| formula | space group | case | theory | remark | result |
|---|---|---|---|---|---|
| cyclo[CH2CH2CH2CH2CH]/NiAl(100) adsorption system (Al-terminated surface) | - | - | optB88-vdW//rev-vdW-DF2 | the same calculation in rev-vdW-DF2 missed its lab check | formation energy referenced to gas-phase CH4 and H2 2.89 eV |
| InAl3P4 | P-43m | substitutional ruthenium on the aluminum site, atomically ordered alloy | hybrid DFT (HSE06) | - | minimum Ru–P interatomic distance in charge state +1 2.28 angstrom; distance of the Ru atom from the lattice site, charge +1 0.01 angstrom; minimum Ru–P interatomic distance in charge state 0 2.31 angstrom; distance of the Ru atom from the lattice site, charge 0 0.04 angstrom; minimum Ru–P interatomic distance in charge state -1 2.34 angstrom; distance of the Ru atom from the lattice site, charge -1 0.00 angstrom |
| β-Si3N4(0001):F,NH (6.0 and 6.0 nm⁻²) | - | Al atom (in C4H10Al; bonded to 2 C, and to 2 F of the surface) of reacted AlEt3 (split into C4H10AlF (with F from the slab, on F) and C2H5 (on Si)), surface coverage 0.67 nm⁻² | r2SCAN ΔSCF on r2SCAN+rVV10 geometries | its lab check passed, but had no case like this; its calibration, in a metal, may not carry over; other products may be lower | EB(Al 2p3/2) (adsorbate-free surface E_vac = 0, calibrated to one experimental line) 78.88 eV |
| AlN (aluminium nitride) | - | complex of substitutional boron on the aluminum site and substitutional yttrium on the aluminum site, charge -1, spin 1/2, about Cs symmetry, nucleus: N with 4 Al at 1.85 to 1.89 Å, 2.98 Å from the atom with the most spin | PBEsol on HSE06 geometries | - | ¹⁴N Fermi contact hyperfine constant 20.6 MHz; nitrogen-14 anisotropic hyperfine parameter (A∥ − a)/2 1.68 MHz; quadrupolar coupling constant CQ for nitrogen-14 -0.21 MHz; site spin magnetisation (Voronoi-cell integration) 0.045 electrons |
| a single Ir adatom at a B step (with a triangular microfacet), with Co in every second site of its edge, of Ir(111) | - | - | DFT (PBEsol) | the same calculation in r2SCAN+rVV10 missed its lab check on barriers; the adatom is metastable, as it's lower once it enters or rearranges the surface; the added element's arrangement is assumed | terrace migration energy for hopping, upper terrace 0.407 eV; activation energy for adatom hopping along the foot of the step 0.797 eV; Ea for step descent by hopping (initial state at the upper step edge) 0.640 eV; ΔEES for the hopping mechanism, ETS(descent) − ETS(terrace) 0.014 eV; energy barrier for an adatom at the upper step edge to descend by exchange with a step-edge atom 0.259 eV; Schwoebel barrier for exchange at the step edge (descent saddle less terrace saddle) -0.368 eV |
| reaction Zr(N(CH3)2)3(Cp)* + H* → Zr(N(CH3)2)2(Cp)* + HN(CH3)2* on Si-terminated ZrSi2(021) (axes c < a < b) | - | - | harmonic transition-state theory on r2SCAN+rVV10//rev-vdW-DF2 | the same calculation in rev-vdW-DF2 missed its lab check on barriers; the saddle is only one stage's, and another may be higher; DFT didn't follow the whole path | log10 of the forward rate constant in s⁻¹ at 200 °C, per site at unit coverages -3.0; log10 of the forward rate constant in s⁻¹ at 300 °C, per site at unit coverages -0.4; log10 of the forward rate constant in s⁻¹ at 400 °C, per site at unit coverages 1.3; log10 of the backward rate constant in site⁻¹ s⁻¹ at 300 °C and unit coverages -7.4 |
| SiHCl2 on NiSi(111) with mixed Ni/Si termination and a Me-amd precoverage of 1.9 per nm² | - | 1.54 nm² cell, Me-amd: N,N'-dimethylacetamidinate | rev-vdW-DF2 | the layer rearranges into a higher form than its reference, and a lower one may exist; the search may have missed a lower arrangement of the layer | net Bader charge of the adsorbate -0.46 e; ΔΦ_ads -0.04 eV; highest-frequency harmonic mode of the adsorbate 2126 1/cm |
| hexagonal wurtzite-phase CdS, space group P6₃mc (No. 186), with Al on 6.25% of the Cd sites (1.2×10^21 cm^-3) | - | periodically arranged neutral impurities, cell dimensions from r2SCAN+rVV10 for the undoped crystal, no spin-orbit interaction | HSE06 on r2SCAN geometries | not checked against measurements | ratio of doped to pristine band group velocity at the Fermi level, with supercell folding corrected for 1.01; retained spectral weight (unfolded band, Fermi surface) 93 %; proportion of the band's wavefunction weight on Al sites at E = EF 3.2 %; Fermi-surface band character from the original atom on the dopant site, before substitution 2.9 % |
| wurtzite InN | P63mc | Ga on In's site, neutral | r2SCAN + T-matrix | not checked against measurements | lowest resonant phonon-scattering frequency, sharp or broad, from the scattering phase shifts 4.7 THz |
| ZrB2 (zirconium boride) | P6/mmm | osmium diffusion by exchange with a vacancy, substituting for Zr, as a complex with a vacant Zr site | PBEsol on r2SCAN geometries | the same calculation in r2SCAN missed its lab check; may not be converged with the cell's size | Q at fixed vacancy concentration 4.58 eV |
| HfZrO4 (hafnium zirconate) | Pc | complex of substitutional lanthanum on the hafnium site and substitutional magnesium on the hafnium site, ferroelectric orthorhombic phase with alternating (001) planes of Hf and Zr, q = -1 | DFT (r2SCAN) | - | average partial charge from Bader analysis of 2 oxygen atoms 3.8 Å away from the defect center -1.38 e; Bader charge of one O atom 4.0 Å from the defect center -1.33 e; Bader charge of one O atom 4.2 Å from the defect center -1.33 e |
| amorphous SiO2 with 4.1 OH per nm² | - | reaction O-H* + O-Pd(hfac)* → (O)2Pd* + Hhfac (later ligand exchange; following O-H* + Pd(hfac)2 → O-Pd(hfac)* + Hhfac; the grafted Pd is bonded to one O and one OH of the surface), 1.45 nm² cell | transition-state theory on HSE06-D3(BJ)//r2SCAN+rVV10 with a ωB97M-V cluster correction | r2SCAN+rVV10 missed its lab check on barriers; may be largely strain; one patch of a glass that a learned potential made; the products lie above the transition state | log10 k_forward in s⁻¹ out of the initial state at 100 °C -6.0; log10 k_forward in s⁻¹ out of the initial state at 200 °C -2.0; log10 k_forward in s⁻¹ out of the initial state at 300 °C 0.6; log10 k_forward in s⁻¹ out of the initial state at 400 °C 2.4 |
| indium gallium oxide (amorphous, 1 In per 5 Ga) | - | O atom (bonded to 1 In and 2 Ga; 2.62 Å from the defect) at an O vacancy holding two H (charge 0; as two H on metals; the missing O was bonded to 1 In and 2 Ga; nearest metals Ga at 1.6 Å, Ga at 2.1 Å, In at 2.4 Å, Ga at 3.2 Å and Ga at 3.6 Å) | HSE06 on r2SCAN geometries | such values missed their lab check; a learned potential made the glass | ¹⁷O quadrupole coupling C_Q (eQV_zz/h) 4.89 MHz |
| TaN (tantalum(III) nitride) | P-6m2 | (10-11) facet, isostructural with WC, relaxed (1×1) slab 17.2 Å thick, cleaved at a 1.59 Å layer spacing to give one Ta face and one N face, for N lying 2.14 Å deeper than the outermost atom of the Ta face | DFT (r2SCAN) | r2SCAN probably overstates the clean faces' magnetism | outward displacement from the ideal bulk position 0.03 angstrom; magnitude of the lateral shift from the unrelaxed bulk position 0.01 angstrom; net Bader charge -1.61 e; minimum N-Ta distance 2.143 angstrom; atomic magnetic moment 0.00 Bohr magnetons |
| one F atom replacing one O atom in amorphous In-Zn oxide (In:Zn atomic ratio 1:5) | - | on a fourfold-coordinated O site with Zn (1.96, 1.98, 2.00 Å) and In (2.23 Å) neighbors in the pristine host | DD-PBE0 | a learned potential made the glass; not checked against measurements; one site in one model | Fermi level, counted upwards from the conduction band minimum, at which the ion takes two electrons and parts into a neutral O vacancy and a distant ion (charge +1) 0.65 eV |
| alpha-molybdenum(IV) telluride | - | potassium interstitial | r2SCAN+rVV10 | - | minimum K–Te interatomic distance in charge state +1 2.95 angstrom |
| GaN (gallium mononitride) | P6_3mc | ordered Mg-for-Ga substitution (1 per 8 Ga sites), hexagonal wurtzite, P3m1-symmetric Ga7MgN8 cell with no net charge, stretched along [0001], free of lateral and shear stress | DFT (r2SCAN) | run without spin, though a magnetic state lies lower at the highest stress | deformation energy ΔE at 1% strain in tension 1.0 meV per atom; deformation energy ΔE at 2.5% strain in tension 6.3 meV per atom; deformation energy ΔE at 5% strain in tension 25.6 meV per atom; deformation energy ΔE at 7.5% strain in tension 57.6 meV per atom; deformation energy ΔE at 10% strain in tension 101.0 meV per atom; deformation energy ΔE at 12.5% strain in tension 153.2 meV per atom |
| zinc-blende SiGe | - | complex of substitutional tin on the germanium site and a missing silicon atom, an ordered alloy, charge 0, spin 1, about C3v symmetry, nucleus: Ge with 4 Si at 2.39 to 2.41 Å, 4.01 Å from the atom with the most spin, mean of 6 alike | DD-PBE0 on HSE06 geometries | the ground state is unsure; probably depends on the cell's size | site spin magnetisation (Voronoi-cell integration) 0.027 electrons |
| zircon-type ZrSiO4 | - | complex of a missing oxygen atom and a missing silicon atom, charge -3, spin 1/2, about Cs symmetry, nucleus: O with 2 Zr at 1.92 to 2.00 Å, 4.57 Å from the atom with the most spin | PBEsol on HSE06 geometries | - | ¹⁷O isotropic hyperfine coupling constant -1.07 MHz; A_dip(¹⁷O) (A∥ = A_iso + 2A_dip) -2.87 MHz; eQV_zz/h at the ¹⁷O nucleus 1.25 MHz; site spin magnetisation (Voronoi-cell integration) 0.037 electrons |
| amorphous In-Ga-Zn-O (In:Ga:Zn = 2:1:3) | - | Zn atom (bonded to 4 O at 1.89 to 2.05 Å), quenched sample no. 5, free of defects | HSE06 on r2SCAN geometries | such values missed their lab check; a learned potential made the glass | C_Q(⁶⁷Zn) 21.7 MHz |
| P at the Ru(0001)/Ti(0001) coincidence interface | - | lowest-energy interstitial site, 1 solute atom per 1.01 nm², 16:13 surface-cell match, 13.9° rotation, Ti strains of 2.2% and 2.2% | DFT (r2SCAN) | not checked against measurements; an idealized interface, with no sites tried inside the Ti; a lower structure may exist | E_seg vs. substitutional solute in bulk Ru (E_seg < 0: segregation favored) -1.50 eV |
| InGaZnO4 (indium gallium zinc oxide) | P2/m | complex of substitutional tin on the gallium site and a missing indium atom, ordered cation arrangement, at the In site with 6 O nearest neighbours, mean distance 2.19 Å, net magnetization 1 μB in charge state -1 and 0 μB in charge state -2 | DD-r2SCAN | the same atoms are lower as another defect; such values missed their lab check | vertical transition energy for radiative electron capture, initial charge state -1 0.89 eV; vertical photoionization energy for electron emission from charge state -2 3.35 eV; vertical PL energy, valence band hole captured by the defect at q = -2 0.73 eV; vertical optical transition energy for hole ionization at q = -1 3.20 eV |
| Ta2C (ditantalum carbide) | P-3m1 | substitutional vanadium on the tantalum site | PBEsol on r2SCAN geometries | not checked against measurements | V impurity formation energy, referenced to bulk V and bulk Ta 0.51 eV |
| bare (110) surface of In0.5Ga0.5As | - | etch step *GaBr2 + HBr(g) → *GaBr2-Br + H (on 1 As), where Br is shared with In (HBr splitting its H-Br bond; once the site has reacted with 2 HBr), simulation cell of 1.46 nm² | HSE06-D3(BJ)//r2SCAN+rVV10 | its k-points omit Γ, so the gap may be too wide; the alloy is an ordered stand-in | calculated Eg of the thin slab before reaction, surface states included 1.96 eV; slab valence band maximum (VBM) including surface states, relative to vacuum, before reaction -5.84 eV; slab LUMO energy vs. vacuum before the reaction step -3.88 eV; calculated thin-slab band gap including surface states with the products adsorbed 1.86 eV |
| zinc blende AlN with Sr on 12.5% of the cation sites and Hf on 12.5% of the cation sites | - | stress-free, one quasi-random Al36Sr6Hf6N48 cell | DFT (PBEsol) | not checked against measurements | relative energy with respect to the wurtzite phase 68.9 meV per formula unit |
| HfN (hafnium(III) nitride) | Fm-3m | isolated [110] wire in vacuum, 1.05 nm in diameter,, 24-atom Hf12N12 repeat unit | DFT (r2SCAN) | magnetic here, unlike the bulk, perhaps spuriously | electronic density of states at the Fermi energy, N(EF) 0.178 states/(eV atom) |
| amorphous In-Ga oxide (In:Ga = 1:1) | - | In atom (with a share of the trapped electrons; neighbours O at 2.24, 2.25, 2.29, 2.31 and 2.61 Å; nearest metal Ga at 3.15 Å; 1.74 Å from the defect) at an O vacancy (charge 0; the missing O was bonded to 3 In and 1 Ga; nearest metals In at 1.7 Å, In at 2.0 Å, In at 2.4 Å, Ga at 2.4 Å and Ga at 3.4 Å) | r2SCAN ΔSCF | not checked against measurements; a learned potential made the glass | In 3d core-level binding energy shift relative to the In average in the defect-free film -0.62 eV |
| Ru(CH2CHCHCH2) on O-precovered Ru(10-15) (8.9 O/nm²) | - | in-plane cell area 1.35 nm² | r2SCAN+rVV10//rev-vdW-DF2 | the same calculation in rev-vdW-DF2 missed its lab check on clean surfaces; the layer rearranges into a higher form than its reference, and a lower one may exist; the search may have missed a lower arrangement of the layer; it binds differently on the clean surface | E_ads − E_ads(clean surface), positive if weaker 1.62 eV |
| wurtzite ZnO | P63mc | Na on Zn's site next to a vacancy of O, net spin 0 μB at charge +1 and 1 μB at charge 0 | DD-r2SCAN | one charge is never the lowest (negative U); such values missed their lab check | vertical photoionization energy for electron emission from charge state 0 1.80 eV; vertical PL energy, valence band hole captured by the defect at q = 0 1.55 eV |
| polar orthorhombic (Pca21) HfO2 with Ca on 3.12% of the cation sites and Mo on 3.12% of the cation sites | - | stress-free, one quasi-random Hf30CaMoO64 cell, uniform polarization reversal with the polar and spacer layers swapping roles | r2SCAN+rVV10 | not checked against measurements; another path to the same state is lower | energy barrier to polarisation reversal, ΔEb 76.0 meV per formula unit |
| 6-layer MoS2 stacked AbA BcB AbA CaC AbA BcB from bottom to top | - | stacking notation starts at the bottom, capitals mark anions | HSE06 on r2SCAN+rVV10 geometries | not checked against measurements | Ev(Γ) vs. top-surface vacuum level -5.788 eV; fraction of the VBM probability density in layer 1 from the bottom 7 %; fraction of the VBM probability density in layer 2 from the bottom 29 %; fraction of the VBM probability density in layer 3 from the bottom 32 %; fraction of the VBM probability density in layer 4 from the bottom 19 %; fraction of the VBM probability density in layer 5 from the bottom 10 % |
| step MoO2Br2* + SiI3* → MoO2Br* + SiBrI3* on the Mo/Si-terminated (110) facet of tetragonal MoSi2 | - | - | rev-vdW-DF2 | this method puts whole depositions too far uphill | reaction energy with each species adsorbed separately 0.71 eV |